* BaAu2As2 (P21/m): r2SCAN R(450 nm) 41 %, R(550 nm) 42 %, R(633 nm) 45 %, R(650 nm) 45 %
* Ti2CoGa3 (P63/mmc): r2SCAN R(450 nm) 49 %, R(550 nm) 53 %, R(633 nm) 54 %, R(650 nm) 53 %
* ScIrBi (F-43m): r2SCAN R(450 nm) 41 %, R(550 nm) 43 %, R(633 nm) 36 %, R(650 nm) 33 %
* LaIr2AlB (Cmcm): r2SCAN R(450 nm) 46 %, R(550 nm) 46 %, R(633 nm) 49 %, R(650 nm) 51 %
* SrRh6As4 (P-6m2): r2SCAN R(450 nm) 53 %, R(550 nm) 53 %, R(633 nm) 50 %, R(650 nm) 51 %
* Zn2Ga3 (C2/m): r2SCAN R(450 nm) 89 %, R(550 nm) 87 %, R(633 nm) 86 %, R(650 nm) 86 %
* Sr2NiO3F (I4mm): r2SCAN+U R(450 nm) 12 %, R(550 nm) 14 %, R(633 nm) 8 %, R(650 nm) 8 %
* Mn3Sn (Pm-3n): r2SCAN R(450 nm) 47 %, R(550 nm) 53 %, R(633 nm) 57 %, R(650 nm) 58 %
* CuMg3O4 (Pm-3m): r2SCAN R(450 nm) 1 %, R(550 nm) 10 %, R(633 nm) 51 %, R(650 nm) 56 %
* CaPd3 (I4/mmm): r2SCAN R(450 nm) 47 %, R(550 nm) 51 %, R(633 nm) 53 %, R(650 nm) 53 %
* CaPdAl3 (P21/m): r2SCAN R(450 nm) 55 %, R(550 nm) 58 %, R(633 nm) 60 %, R(650 nm) 61 %
* YbPdAuSi2 (I-4m2): r2SCAN R(450 nm) 38 %, R(550 nm) 48 %, R(633 nm) 53 %, R(650 nm) 56 %